Simulation summary

We ran binary-encounter-Bethe (BEB) theory on Hartree-Fock orbitals with an ωB97M-V threshold on gaseous IrF(CO) (name: carbonylfluoroiridium) (remark: not checked against measurements; Hartree-Fock's electronic state may differ from DFT's) and found that its total ionization cross section at an incident electron energy of 100 eV is 8.78 Å², its total ionization cross section at an incident electron energy of 200 eV is 7.58 Å², its total ionization cross section at an incident electron energy of 500 eV is 4.79 Å² and its total ionization cross section at an incident electron energy of 1000 eV is 2.99 Å².
We ran binary-encounter-Bethe (BEB) theory on Hartree-Fock orbitals with an ωB97M-V threshold on gaseous MgFCl (name: chlorofluoromagnesium) (remark: not checked against measurements) and found that its total ionization cross section at an incident electron energy of 100 eV is 6.28 Å², its total ionization cross section at an incident electron energy of 200 eV is 5.02 Å², its total ionization cross section at an incident electron energy of 500 eV is 2.99 Å² and its total ionization cross section at an incident electron energy of 1000 eV is 1.82 Å².
We ran binary-encounter-Bethe (BEB) theory on Hartree-Fock orbitals with an ωB97M-V threshold on gaseous Sn(nBu)Cl3 (name: butyltrichlorotin) (remark: not checked against measurements) and found that its total ionization cross section at an incident electron energy of 100 eV is 21.5 Å², its total ionization cross section at an incident electron energy of 200 eV is 16.8 Å², its total ionization cross section at an incident electron energy of 500 eV is 9.68 Å² and its total ionization cross section at an incident electron energy of 1000 eV is 5.82 Å².
When gaseous AuCl3 (name: gold trichloride) is calculated with binary-encounter-Bethe (BEB) theory on Hartree-Fock orbitals with an ωB97M-V threshold (remark: not checked against measurements; Hartree-Fock's electronic state may differ from DFT's), the total ionization cross section at an incident electron energy of 100 eV is 13.4 Å², the total ionization cross section at an incident electron energy of 200 eV is 10.7 Å², the total ionization cross section at an incident electron energy of 500 eV is 6.34 Å² and the total ionization cross section at an incident electron energy of 1000 eV is 3.86 Å².
We ran binary-encounter-Bethe (BEB) theory on Hartree-Fock orbitals with an ωB97M-V threshold on gaseous TiOBr2 (name: dibromooxotitanium) (remark: not checked against measurements; Hartree-Fock's electronic state may differ from DFT's) and found that its total ionization cross section at an incident electron energy of 100 eV is 11.3 Å², its total ionization cross section at an incident electron energy of 200 eV is 8.87 Å², its total ionization cross section at an incident electron energy of 500 eV is 5.20 Å² and its total ionization cross section at an incident electron energy of 1000 eV is 3.15 Å².
When gaseous ZnCl(OAc) (name: (acetato)chlorozinc) is calculated with binary-encounter-Bethe (BEB) theory on Hartree-Fock orbitals with an ωB97M-V threshold (remark: not checked against measurements), the total ionization cross section at an incident electron energy of 100 eV is 12.1 Å², the total ionization cross section at an incident electron energy of 200 eV is 10.3 Å², the total ionization cross section at an incident electron energy of 500 eV is 6.52 Å² and the total ionization cross section at an incident electron energy of 1000 eV is 4.11 Å².
When gaseous GaBr3(CO) (name: tribromo(carbonyl)gallium) is calculated with binary-encounter-Bethe (BEB) theory on Hartree-Fock orbitals with an ωB97M-V threshold (remark: not checked against measurements), the total ionization cross section at an incident electron energy of 100 eV is 15.6 Å², the total ionization cross section at an incident electron energy of 200 eV is 12.2 Å², the total ionization cross section at an incident electron energy of 500 eV is 7.20 Å² and the total ionization cross section at an incident electron energy of 1000 eV is 4.42 Å².
We ran binary-encounter-Bethe (BEB) theory on Hartree-Fock orbitals with an ωB97M-V threshold on gaseous CaBr2 (name: calcium dibromide) (remark: not checked against measurements) and found that its total ionization cross section at an incident electron energy of 100 eV is 10.9 Å², its total ionization cross section at an incident electron energy of 200 eV is 7.85 Å², its total ionization cross section at an incident electron energy of 500 eV is 4.29 Å² and its total ionization cross section at an incident electron energy of 1000 eV is 2.52 Å².
We ran binary-encounter-Bethe (BEB) theory on Hartree-Fock orbitals with an ωB97M-V threshold on gaseous InEtCl2 (name: dichloro(ethyl)indium) (remark: not checked against measurements) and found that its total ionization cross section at an incident electron energy of 100 eV is 14.7 Å², its total ionization cross section at an incident electron energy of 200 eV is 11.8 Å², its total ionization cross section at an incident electron energy of 500 eV is 7.00 Å² and its total ionization cross section at an incident electron energy of 1000 eV is 4.28 Å².
When gaseous GeH3(iPr) (name: isopropylgermane) is calculated with binary-encounter-Bethe (BEB) theory on Hartree-Fock orbitals with an ωB97M-V threshold (remark: not checked against measurements), the total ionization cross section at an incident electron energy of 100 eV is 12.1 Å², the total ionization cross section at an incident electron energy of 200 eV is 9.30 Å², the total ionization cross section at an incident electron energy of 500 eV is 5.32 Å² and the total ionization cross section at an incident electron energy of 1000 eV is 3.19 Å².
We ran binary-encounter-Bethe (BEB) theory on Hartree-Fock orbitals with an ωB97M-V threshold on gaseous GeO(OH) (name: hydroxooxogermanium) (remark: not checked against measurements; its ionization threshold is unsure) and found that its total ionization cross section at an incident electron energy of 100 eV is 5.73 Å², its total ionization cross section at an incident electron energy of 200 eV is 4.76 Å², its total ionization cross section at an incident electron energy of 500 eV is 2.90 Å² and its total ionization cross section at an incident electron energy of 1000 eV is 1.78 Å².
We ran binary-encounter-Bethe (BEB) theory on Hartree-Fock orbitals with an ωB97M-V threshold on gaseous SH (name: sulfanyl radical) (remark: not checked against measurements) and found that its total ionization cross section at an incident electron energy of 100 eV is 3.77 Å², its total ionization cross section at an incident electron energy of 200 eV is 2.81 Å², its total ionization cross section at an incident electron energy of 500 eV is 1.57 Å² and its total ionization cross section at an incident electron energy of 1000 eV is 0.929 Å².
When gaseous Si(OH)(OEt)3 (name: triethoxy(hydroxy)silane) is calculated with binary-encounter-Bethe (BEB) theory on Hartree-Fock orbitals with an ωB97M-V threshold (remark: not checked against measurements), the total ionization cross section at an incident electron energy of 100 eV is 23.6 Å², the total ionization cross section at an incident electron energy of 200 eV is 19.5 Å², the total ionization cross section at an incident electron energy of 500 eV is 11.8 Å² and the total ionization cross section at an incident electron energy of 1000 eV is 7.23 Å².
When gaseous WF4 (name: tungsten tetrafluoride) is calculated with binary-encounter-Bethe (BEB) theory on Hartree-Fock orbitals with an ωB97M-V threshold (remark: not checked against measurements; Hartree-Fock's electronic state may differ from DFT's), the total ionization cross section at an incident electron energy of 100 eV is 7.39 Å², the total ionization cross section at an incident electron energy of 200 eV is 6.86 Å², the total ionization cross section at an incident electron energy of 500 eV is 4.58 Å² and the total ionization cross section at an incident electron energy of 1000 eV is 2.93 Å².
We ran binary-encounter-Bethe (BEB) theory on Hartree-Fock orbitals with an ωB97M-V threshold on gaseous AlH2(CF3) (name: dihydrido(trifluoromethyl)aluminium) (remark: not checked against measurements) and found that its total ionization cross section at an incident electron energy of 100 eV is 7.82 Å², its total ionization cross section at an incident electron energy of 200 eV is 6.72 Å², its total ionization cross section at an incident electron energy of 500 eV is 4.25 Å² and its total ionization cross section at an incident electron energy of 1000 eV is 2.66 Å².
When gaseous MnBr3 (name: manganese tribromide) is calculated with binary-encounter-Bethe (BEB) theory on Hartree-Fock orbitals with an ωB97M-V threshold (remark: not checked against measurements; its ionization threshold is unsure; Hartree-Fock's electronic state may differ from DFT's), the total ionization cross section at an incident electron energy of 100 eV is 13.4 Å², the total ionization cross section at an incident electron energy of 200 eV is 10.4 Å², the total ionization cross section at an incident electron energy of 500 eV is 6.08 Å² and the total ionization cross section at an incident electron energy of 1000 eV is 3.69 Å².
When gaseous Si(CH2SiMe3)F3 (name: trifluoro(trimethylsilylmethyl)silane) is calculated with binary-encounter-Bethe (BEB) theory on Hartree-Fock orbitals with an ωB97M-V threshold (remark: not checked against measurements), the total ionization cross section at an incident electron energy of 100 eV is 18.3 Å², the total ionization cross section at an incident electron energy of 200 eV is 15.1 Å², the total ionization cross section at an incident electron energy of 500 eV is 9.13 Å² and the total ionization cross section at an incident electron energy of 1000 eV is 5.61 Å².
When gaseous RuO2 (name: ruthenium dioxide) is calculated with binary-encounter-Bethe (BEB) theory on Hartree-Fock orbitals with an ωB97M-V threshold (remark: not checked against measurements; its ionization threshold is unsure; Hartree-Fock's electronic state may differ from DFT's), the total ionization cross section at an incident electron energy of 100 eV is 7.18 Å², the total ionization cross section at an incident electron energy of 200 eV is 6.22 Å², the total ionization cross section at an incident electron energy of 500 eV is 3.94 Å² and the total ionization cross section at an incident electron energy of 1000 eV is 2.46 Å².
When gaseous nPrCOOH (name: butyric acid) is calculated with binary-encounter-Bethe (BEB) theory on Hartree-Fock orbitals with an ωB97M-V threshold (remark: not checked against measurements), the total ionization cross section at an incident electron energy of 100 eV is 12.1 Å², the total ionization cross section at an incident electron energy of 200 eV is 10.0 Å², the total ionization cross section at an incident electron energy of 500 eV is 6.08 Å² and the total ionization cross section at an incident electron energy of 1000 eV is 3.73 Å².
We ran binary-encounter-Bethe (BEB) theory on Hartree-Fock orbitals with an ωB97M-V threshold on gaseous SiF2ClI (name: chlorodifluoroiodosilane) (remark: not checked against measurements) and found that its total ionization cross section at an incident electron energy of 100 eV is 11.1 Å², its total ionization cross section at an incident electron energy of 200 eV is 8.91 Å², its total ionization cross section at an incident electron energy of 500 eV is 5.30 Å² and its total ionization cross section at an incident electron energy of 1000 eV is 3.24 Å².
We ran binary-encounter-Bethe (BEB) theory on Hartree-Fock orbitals with an ωB97M-V threshold on gaseous GaCl2I (name: dichloroiodogallium) (remark: not checked against measurements) and found that its total ionization cross section at an incident electron energy of 100 eV is 12.6 Å², its total ionization cross section at an incident electron energy of 200 eV is 9.75 Å², its total ionization cross section at an incident electron energy of 500 eV is 5.72 Å² and its total ionization cross section at an incident electron energy of 1000 eV is 3.50 Å².
When gaseous Si(OH)2(OMe)2 (name: dihydroxydimethoxysilane) is calculated with binary-encounter-Bethe (BEB) theory on Hartree-Fock orbitals with an ωB97M-V threshold (remark: not checked against measurements), the total ionization cross section at an incident electron energy of 100 eV is 13.9 Å², the total ionization cross section at an incident electron energy of 200 eV is 11.7 Å², the total ionization cross section at an incident electron energy of 500 eV is 7.22 Å² and the total ionization cross section at an incident electron energy of 1000 eV is 4.46 Å².
When gaseous InCl2I (name: dichloroiodoindium) is calculated with binary-encounter-Bethe (BEB) theory on Hartree-Fock orbitals with an ωB97M-V threshold (remark: not checked against measurements), the total ionization cross section at an incident electron energy of 100 eV is 13.6 Å², the total ionization cross section at an incident electron energy of 200 eV is 10.6 Å², the total ionization cross section at an incident electron energy of 500 eV is 6.18 Å² and the total ionization cross section at an incident electron energy of 1000 eV is 3.75 Å².
We ran binary-encounter-Bethe (BEB) theory on Hartree-Fock orbitals with an ωB97M-V threshold on gaseous TeO2 (name: tellurium dioxide) (remark: not checked against measurements) and found that its total ionization cross section at an incident electron energy of 100 eV is 6.77 Å², its total ionization cross section at an incident electron energy of 200 eV is 5.59 Å², its total ionization cross section at an incident electron energy of 500 eV is 3.38 Å² and its total ionization cross section at an incident electron energy of 1000 eV is 2.07 Å².